Simulation summary

When the Ru_Fe defect in FeAc₂N₃ (Immm, #71) (substitution level 1/6) is calculated with r2SCAN+rVV10, the total magnetic moment per cell is 2 μB and the maximum local spin moment is 2.467 μB.
We ran r2SCAN on the Sn_Sb defect (site 2 of 2) in B₅P₂AsSb₂ (R3m, #160) (substitution level 1/6) (remark: doubtful) and found that its total magnetic moment per cell is 0.224 μB and its maximum local spin moment is 0.028 μB.
We ran PBEsol+U on Sn substituting for V in CsVCl6 (F-43m) (1 in 4) (remark: doubtful) and found that its total magnetic moment per cell is 0.000 μB and its maximum local spin moment is 0.000 μB.
When the neutral Te_Ni defect in NiTeO₄ (P1̄, #2) (36-atom simulation cell) is calculated with HSE06, the total magnetic moment per cell is 2 μB and the maximum local spin moment is 1.738 μB.
When the Ru_Ti defect in half-Heusler PtTiGe (F4̄3m, #216) (substitution level 1/8) is calculated with HSE12, the total magnetic moment per cell is 4 μB and the maximum local spin moment is 2.686 μB.
We ran rVV10 on Ag₂BC₁₁F₁₀ (Cm, #8) (far configuration) and found that its total magnetic moment per cell is 0.000 μB, its maximum local spin moment is 0.100 μB and its E_int of the pair (< 0 for attraction) is -0.023 eV.
When the Zn_Tl defect in AlTl₂F₅ (Cmcm, #63) (substitution level 1/8) is calculated with r2SCAN, the total magnetic moment per cell is 1 μB and the maximum local spin moment is 0.227 μB.
We ran r2SCAN on the W_Zr defect in cubic barium zirconate (substitution level 1/8) and found that its total magnetic moment per cell is 2 μB.
When the neutral Liᵢ defect in half-Heusler IrNbGe (F4̄3m, #216) (24-atom simulation cell) is calculated with OFR2 (remark: doubtful), the total magnetic moment per cell is 0.099 μB and the maximum local spin moment is 0.013 μB.
When a neutral Cs vacancy in Cs2NaMnH6 (P-3m1) (30-atom cell) is calculated with vdW-DF-cx, the total magnetic moment per cell is 7 μB and the maximum local spin moment is 2.392 μB.
We ran LDA on the Bi_Si defect in high-pressure clinoenstatite (magnesium metasilicate) (substitution level 1/8) and found that its total magnetic moment per cell is 0.999 μB and its maximum local spin moment is 0.199 μB.
When the S_Ga defect (3-fold site) in FeGa₃ (iron trigallide) (P4₂/mnm, #136) (substitution level 1/24) is calculated with r2SCAN (remark: doubtful), the total magnetic moment per cell is 1 μB and the maximum local spin moment is 0.856 μB.
When the neutral v_V defect in VCu₃S₄ (I4̄2m, #121) (32-atom simulation cell) is calculated with PBEsol (remark: doubtful), the total magnetic moment per cell is 0.369 μB and the maximum local spin moment is 0.018 μB.
We ran PBEsol on Br substituting for S (site 7 of 12) in GeS2 (Pc) (1 in 24) (remark: doubtful) and found that its total magnetic moment per cell is 0.333 μB and its maximum local spin moment is 0.073 μB.
When the neutral V_Li defect in ordered K₀.₅Na₀.₅LiS (P4mm, #99) (24-atom simulation cell) is calculated with WC, the total magnetic moment per cell is 0.999 μB and the maximum local spin moment is 0.139 μB.
We ran mBEEF on the neutral V_Hf defect in SnFe₃Hf₂ (P6₃/mmc, #194) (36-atom simulation cell) (remark: doubtful) and found that its total magnetic moment per cell is 28.84 μB.
When the Mn_Zn defect in ordered Cd₀.₇₅Zn₀.₂₅S₀.₇₅Se₀.₂₅ (Amm2, #38) (substitution level 1/4) is calculated with r2SCAN+rVV10, the total magnetic moment per cell is 5 μB and the maximum local spin moment is 4.424 μB.
We ran r2SCAN on the Ge_O defect (6-fold site) in hexagonal lanthanum oxide (P3̄m1, #164) (substitution level 1/18) and found that its total magnetic moment per cell is 2 μB.
We ran BEEF-vdW on the P_Si defect (site 1 of 5) in Ti₃Si₅C₈ (P3m1, #156) (with 20% phosphorus) (remark: doubtful) and found that its total magnetic moment per cell is 0.309 μB and its maximum local spin moment is 0.100 μB.
When the P_O defect (next to 1 W) in WO₃ (tungsten trioxide) (P6₃/mcm, #193) (substitution level 1/18) is calculated with TASK, the total magnetic moment per cell is 1 μB and the maximum local spin moment is 0.388 μB.
When Se substituting for Cl in Ag2ZnCl4 (I-4) (12.5% Se) is calculated with PBEsol+D3, the total magnetic moment per cell is 1 μB.
We ran r2SCAN on the Br_O defect (site 2 of 3) in Ruddlesden–Popper Ti₂Sr₃O₇ (substitution level 1/14) (remark: doubtful) and found that its total magnetic moment per cell is 0.254 μB and its maximum local spin moment is 0.094 μB.
We ran PBEsol on Ir substituting for Hg in zinc-blende HgSe (F-43m) (1 in 16) (remark: doubtful: the moment doesn't fit the electron count, so bands are partly filled on this k-mesh) and found that its total magnetic moment per cell is 1.593 μB and its maximum local spin moment is 0.588 μB.
We ran PBEsol on Sb substituting for C in MgCN2 (R-3m) (1 in 8) and found that its total magnetic moment per cell is 1 μB and its maximum local spin moment is 0.217 μB.
When the Ni_Cu defect in CuPt₆Hf (P4/mmm, #123) (substitution level 1/4) is calculated with HSE06 (remark: doubtful), the total magnetic moment per cell is 6.166 μB.
When the neutral V_Cu defect in H₄CuBO₄Cl (P4/n, #85) (44-atom simulation cell) is calculated with PBEsol (remark: doubtful: the moment doesn't fit the electron count, so bands are partly filled on this k-mesh), the total magnetic moment per cell is 4.259 μB and the maximum local spin moment is 0.869 μB.
We ran r2SCAN+rVV10 on Re substituting for In (site 1 of 2) in ε-InSe (P-6m2) (25% Re) (remark: doubtful) and found that its total magnetic moment per cell is 0.340 μB and its maximum local spin moment is 0.256 μB.
When the Ge_C defect in CrRbC₂O₆ (R3̄, #148) (substitution level 1/8) is calculated with r2SCAN+rVV10, the total magnetic moment per cell is 12 μB and the maximum local spin moment is 2.613 μB.
When Pt substituting for In in In2Ge2O7 (Fd-3m) (1 in 8) is calculated with PBEsol, the total magnetic moment per cell is 1 μB and the maximum local spin moment is 0.496 μB.
We ran r2SCAN+rVV10 on the Cr_Fe defect in FeLa₂BaS₅ (I4/mcm, #140) (substitution level 1/4) and found that its total magnetic moment per cell is 16 μB and its maximum local spin moment is 3.354 μB.
When the neutral V_Br defect in InSb₂O₄Br (P4/mmm, #123) (32-atom simulation cell) is calculated with PBEsol (remark: doubtful), the total magnetic moment per cell is 0.089 μB and the maximum local spin moment is 0.002 μB.
We ran vdW-DF-cx on the Fe_Si defect in ilmenite-type zinc metasilicate (R3̄, #148) (substitution level 1/8) and found that its total magnetic moment per cell is 2 μB and its maximum local spin moment is 1.684 μB.